First-principles data

Task: estimate the DFT (PBEsol) result for PtSi (platinum monosilicide) (space group C2/m, monoclinic).
Answer: transverse wave speed c_T in a polycrystalline solid 1.534 km s⁻¹ and Debye temperature from elastic constants 206.1 K

Task: estimate the DFT-LDA result for Ga2AlBAs4 (space group P-42m, tetragonal).
Answer: transverse wave speed c_T in a polycrystalline solid 3.244 km s⁻¹ and Debye temperature from elastic constants 396.2 K

Q: What does DFT (PBEsol) give for Li2GeSe2Te (space group Imm2, orthorhombic)?
A: The transverse wave speed c_T in a polycrystalline solid is 1.389 km s⁻¹ and the Debye temperature from elastic constants is 159.1 K.

Task: estimate the MACE-MPA-0 (machine-learned potential) result for LiCuZnSnS2Se2 (space group P1, triclinic).
Answer: transverse wave speed c_T in a polycrystalline solid 2.186 km s⁻¹ and Debye temperature from elastic constants 256.9 K

Task: estimate the MACE-MPA-0 (machine-learned potential) result for La2Rh4NiPdB2 (space group I4/mmm).
Answer: transverse wave speed c_T in a polycrystalline solid 2.153 km s⁻¹ and Debye temperature from elastic constants 289.1 K

Q: What does PET-OMAD-S (machine-learned potential) give for Sc4Ni3PtSb4 (space group P-43m)?
A: The transverse wave speed c_T in a polycrystalline solid is 2.836 km s⁻¹ and the Debye temperature from elastic constants is 351.6 K.

Q: What does DFT (PBEsol) give for CsAgCdSe2 (space group Cmme, orthorhombic)?
A: The transverse wave speed c_T in a polycrystalline solid is 1.208 km s⁻¹ and the Debye temperature from elastic constants is 129.7 K.

Q: What does PET-OMat-S (machine-learned potential) give for ordered Cd0.25Hg0.25Zn0.5Te0.25Se0.75 (space group Cm, monoclinic)?
A: The transverse wave speed c_T in a polycrystalline solid is 1.763 km s⁻¹ and the Debye temperature from elastic constants is 192.8 K.